Simulation summary

vdW-DF2 run on monoclinic Pb5Si3 (space group Pm) (remark: doubtful: it includes the strain energy of another functional's geometry) finished: formation energy = 0.49 eV per atom
DFT (r2SCAN) run on tetragonal Ga2PBi (space group I-42d) finished: formation energy = -0.22 eV per atom